Formula, Symmetry, Theory, Remark, Result
NiHo4B14, "P4/mnc, No. 128", r2SCAN meta-GGA, -, volume-normalised absorption cross-section of a small spherical particle in water over 400–700 nm 20 μm²/μm³; volume-normalised absorption cross-section of a small spherical particle in water over 700–1350 nm 7.8 μm²/μm³
Sr2Au15Sn2, R-3m, r2SCAN meta-GGA, -, Au 5d orbital occupancy per atom 9.8; DOS-weighted average of E − E_F over occupied Au 5d states -4.47 eV; Sn 5s orbital occupancy per atom 1.7; DOS-weighted average of E − E_F over occupied Sn 5s states -7.13 eV; Sn 5p orbital occupancy per atom 2.8; DOS-weighted average of E − E_F over occupied Sn 5p states -3.38 eV
Sr11P10, Immm, HSE06 hybrid DFT, -, theoretical direct band gap 1.21 eV; bandgap calculated with spin–orbit coupling (SOC) 0.80 eV
BaSiTeO6, "P312, No. 149", r2SCAN meta-GGA, -, E(VB) − E(VB−1) 0.05 eV
Sn2ULi3Te6, "C2/m, No. 12", r2SCAN+rVV10, -, nearest-neighbour bond length d(Li–Te) 3.00 Å; nearest-neighbour bond length d(U–Te) 3.01 Å; nearest-neighbour bond length d(Sn–Te) 3.12 Å
AmFrS2, "R-3m, No. 166", r2SCAN+rVV10, -, heat of formation -1.8 eV per atom
BaSr3In2, Pmc21, r2SCAN meta-GGA, -, G 10.4 GPa; Young's modulus of elasticity 26.6 GPa; Poisson ratio 0.28; calculated density 4.24 g/cm³; B 18.9 GPa; A^U 0.84
Ga2PdIr, "P4/mmm, No. 123", r2SCAN meta-GGA, "metallic, and in good metals electrons carry most of the heat", bulk modulus divided by modulus of rigidity 3.49; longitudinal speed of sound 4.54 km s⁻¹; shear-wave speed c_s 2.07 km s⁻¹; average sound velocity 2.33 km s⁻¹; Debye temperature (Θ_D) 286 K; amorphous limit of the lattice thermal conductivity 0.82 W/(m·K)